Task: estimate the r2SCAN with semicore states result for an O atom (bonded to 2 In and 1 Ga at 1.87 to 2.21 Å) in amorphous In-Ga-Zn oxide (In:Ga:Zn = 2:3:1) (defect-free, quenched sample 2) (remark: such values missed their lab check; a learned potential made the glass).
Answer: ¹⁷O QCC (C_Q) 3.95 MHz

Q: What does DFT (r2SCAN) give for Ti at the Σ5 (310)[001] symmetric tilt grain boundary in bcc Mo (one solute atom per 0.78 nm²) (remark: this method missed its lab check)?
A: The segregation energy at the preferred site with respect to the substitutional position in bulk Mo (negative = exothermic) is 0.11 eV.

Task: estimate the r2SCAN+rVV10 result for the ligand transfer F* + Zn(CH3)2 → CH3* + ZnF(CH3), which hands CH3 to a top Hf atom (originally bonded to 5 F and 3 O) on fluorine-terminated m-HfO<sub>2</sub>(-111) with a F surface density of 18.3 nm⁻² (cell area 1.31 nm²) (remark: not checked against measurements; the starting site has a lower form; the surface is metastable, as it has a lower form).
Answer: energy of adsorption before the reaction step (negative if bound) -0.46 eV, reaction energy ΔE = E(separated products) − E(separated reactants) 1.23 eV, energy of the adsorbed product state with respect to the separated reactants -0.41 eV and energy change on desorption of the gaseous product 1.63 eV

Q: What does DFT (LDA) give for Zn/Nb-substituted SrTiO<sub>3</sub> in the perovskite structure (1 Ti-site Zn and 2 Ti-site Nb per 4 f.u.) (minimum-energy configuration among those sampled, fully optimized, P1 symmetry, a ≤ b ≤ c in pseudocubic notation, monodomain, clamped-cell response at 0 K) (remark: the same calculation in r2SCAN+rVV10 missed its lab check; seems to include a switch that may be irreversible; the cell is polar, so this may be a frozen ferroelectric's response; omits the quantum motion that keeps real SrTiO3 non-polar)?
A: The effective dielectric constant along the a axis over a ±1 MV/cm field range is 127, the change in a-axis polarization from 0 to 1 MV/cm for the field polarity with the smaller response is 9.54 μC/cm2, the W<sub>st</sub> (1 MV/cm, E ∥ a, stiffer sense) is 3.58 J/cm³, the field-induced polarization along a at 1 MV/cm (softer sense) is 12.71 μC/cm2 and the W<sub>st</sub> (1 MV/cm, E ∥ a, softer sense) is 4.29 J/cm³.

Task: estimate the B2GP-PLYP-D3(BJ)//ωB97X-D3(BJ) result for the gas-phase dissociative electron attachment e⁻ + HfH(iPr)3 → HfH(iPr)2⁻ + iPr (remark: not checked against measurements).
Answer: reaction threshold energy from thermochemistry at 0 K 2.79 eV

Q: What does rev-vdW-DF2 give for adsorbed SiI<sub>4</sub> on the Mo–Si-terminated t-MoSi<sub>2</sub>(110) surface (t = tetragonal) (remark: this method missed its lab check)?
A: The adsorption energy, with more negative values meaning stronger binding is -3.22 eV and the formation energy taking HI(g), SiH<sub>4</sub>(g) and H<sub>2</sub>(g) as reference states is -5.89 eV.

Task: estimate the HSE06 on r2SCAN geometries result for an H on metal at interstitial H (charge -1) in amorphous In-Zn oxide (In:Zn = 1:3) (remark: such values missed their lab check, which had only other elements; a learned potential made the glass; some sites include a lasting rearrangement of the glass; most sites probably have a lower form).
Answer: avg. absolute ²H QCC (C_Q, 16 sites) 0.053 MHz, magnitude of the ²H NQCC C_Q, lowest of 16 sites 0.027 MHz, highest absolute value of C_Q(²H) across 16 sites 0.078 MHz and 1σ scatter of absolute ²H C_Q values over 16 sites 0.013 MHz

Task: estimate the r2SCAN on r2SCAN+rVV10 geometries result for a free-standing (001) film of 8 cation layers cut from tetragonal (P42/nmc) Hf0.5Zr0.5O2 (indexed on a 3.6 × 3.6 × 5.2 Å cell, Hf and Zr in alternate planes, in-plane lattice relaxed, with areas as cut, bare) (remark: not checked against measurements).
Answer: relative energy of the parent bulk polymorph, referenced to bulk monoclinic P21/c 113.7 meV per cation

Task: estimate the LAK on r2SCAN geometries result for a Zn atom (bonded to 4 O; 3.39 Å from the defect) at an O vacancy holding one H (charge -1; as H on metal; the missing O was bonded to 1 In, 1 Ga and 1 Zn; nearest metals Zn at 1.8 Å, In at 1.8 Å, In at 2.8 Å, In at 2.9 Å and Ga at 3.1 Å) in non-crystalline In–Ga–Zn oxide with [In]:[Ga]:[Zn] = 4:2:3 (remark: such values missed their lab check; a learned potential made the glass; metals trap two of the electrons, and in HSE06 such forms are almost never as stable as charge +1).
Answer: C_Q(⁶⁷Zn) 18.4 MHz

Q: What does r2SCAN ΔSCF on r2SCAN+rVV10 geometries give for a C atom (bonded to 3 H and C) of intact adsorbed butanal on dehydrated amorphous SiO<sub>2</sub> with strained, exposed Si sites and 1.4 free OH/nm² (surface coverage 0.69 nm⁻²) (remark: its lab check passed, but had no case like this; one small patch, and a learned potential made the glass; the surface is metastable, as it has a lower form; at best metastable, as a reacted form is lower)?
A: The C 1s binding energy (referenced to the vacuum level of the adsorbate-free surface, calibrated to one measured line) is 291.16 eV.

Q: What does r2SCAN+rVV10 give for the reaction [CH3S]* + Ru(tmm)(CO)3 → [CH3S]Ru(tmm)(CO)2* + CO (Ru(tmm)(CO)3 = tricarbonyl(trimethylenemethane)ruthenium) at a full inhibitor layer of methanethiol (bound by MeSH → CH3S* + ½ H2; 6.3 per nm²) on bare Ru(0001) slab (supercell area of 1.57 nm²) (remark: not checked against measurements)?
A: The E(adsorbed products) − E(separated reactants) is 1.14 eV.

Q: What does DFT (r2SCAN) give for an In atom (neighbours O at 2.12, 2.14, 2.16, 2.19, 2.27 and 2.34 Å; nearest metal Zn at 2.89 Å; 4.63 Å from the defect) at an O vacancy holding one H (charge 0; as H on metal; the missing O was bonded to 1 In, 1 Ga and 1 Zn; nearest metals Zn at 1.7 Å, In at 2.1 Å, Ga at 2.5 Å, Zn at 3.2 Å and Zn at 3.5 Å) in amorphous InGaZnO<sub>4</sub> quenched at 270 K/ps (remark: not checked against measurements; a learned potential made the glass; this method's Ga and In couplings were 30 to 70% too small in two measured radicals; the isotropic part lacks core polarization; this form is never the stable one in HSE06)?
A: The Fermi contact term for ¹¹⁵In is 56.6 MHz, the principal hyperfine parameter A<sub>ii</sub> of ¹¹⁵In (smallest in magnitude) is 56.0 MHz, the ¹¹⁵In hyperfine interaction along the principal axis of second-strongest coupling is 56.3 MHz and the A<sub>max</sub>(¹¹⁵In) (hyperfine principal value of largest magnitude) is 57.5 MHz.